monoclinic Bi4SSeTe4 (space group Cm, #8) by MS1 => calculated smallest valence-to-conduction band gap at the same k-point 0.747 eV
orthorhombic NbAu3 (space group Pmmn, #59) by r²SCAN => crystallographic density Dx 16.34 g cm⁻³, average nearest-neighbor distance 2.804 Å, cell length a 4.726 Å, length of lattice vector b 6.109 Å, c-axis length 4.814 Å, Nb-site bond length averaged over the 12 nearest neighbours 2.905 Å
orthorhombic LiCu2TaSeS3 (space group Ima2, #46) by r²SCAN => V/N 23.3 A^3/atom
LaTaO4 (space group I41/amd) by r²SCAN (remark: doubtful) => hole effective mass (harmonic mean over directions) 1.657 m0
monoclinic C16H11BrO (space group P21/c, #14), at 3 GPa by r2SCAN-L => calculated smallest valence-to-conduction band gap at the same k-point 1.828 eV
trigonal WNb2S4Se2 (space group P3m1, #156), +4.5% biaxial strain in the (0001) plane by LAK => electronic density of states near the Fermi level (within about 0.2 eV) 0.714 states/eV per atom
monoclinic ZrPtS4 (space group P2/m, #10) by MACE-MPA-0+D3(BJ) (machine-learned potential) => V/N 20.3 A^3/atom
orthorhombic ZrPd6Ga (space group Amm2, #38) by HSE06 (remark: doubtful: it includes the strain energy of another functional's geometry) => energy relative to the ordered P4/mmm structure 17.24 meV per atom
orthorhombic PtAuPb2 (space group Pmma, #51) by HSE06 (remark: doubtful: it includes the strain energy of another functional's geometry) => heat of formation -0.17 eV per atom
monoclinic Pd2SeS3 (space group P21, #4), -2.4% biaxial strain in the (001) plane, other dimensions held by HSE06 => calculated smallest valence-to-conduction band gap at the same k-point 1.641 eV
RuPN (space group Pmn21), Pm order by PBEsol => electronic density of states near the Fermi level (within about 0.4 eV) 0.160 states/eV per atom, energy relative to the ordered Pmn21 structure 2.234 meV per atom
monoclinic HfTaTeSSe2 (space group Pm, #6), -1.2% biaxial strain in the (001) plane by r2SCAN+rVV10 => V/N 23.6 A^3/atom
double perovskite Ba2CdReO6 by MACE-MPA-0 (machine-learned potential) => Voigt–Reuss–Hill shear modulus 48.47 GPa, E_VRH 127.2 GPa, elastic tensor component C11 185.3 GPa, elastic tensor component C12 76.71 GPa, elastic tensor component C44 44.93 GPa, Hill-averaged Poisson ratio 0.312
cubic Na2CaGe (space group Fm-3m, #225) by OFR2 => calculated smallest valence-to-conduction band gap at the same k-point 0.375 eV
orthorhombic PbZn2O3 (space group Immm, #71), at 5 GPa by AM05 => hole effective mass (harmonic mean over directions) 0.731 m0
NiPd5Si3 (space group I-4m2), -1% uniaxial strain along [100] by r2SCAN+rVV10 => calculated band-gap energy 0.00 eV